DFT results

formula & symmetry & method & atomic volume [Å³ per atom] \\
\hline
AlFeCuS₄ & P4₁22 & r2SCAN & 16.6 \\